DFT results

CsIrSe2 (space group P63/mmc) was studied in r2SCAN meta-GGA, where its hole effective mass (harmonic mean over directions) equals 0.754 m₀.